Computed values

We ran HSE06 on Co3IrNi [Cm, no. 8] and found that its volume is 12 Å3/atom. We ran PET-MAD-S 1.6 (machine-learned potential) on CsRbGe2F6 [Pm, no. 6] and found that its volume is 21 Å3/atom.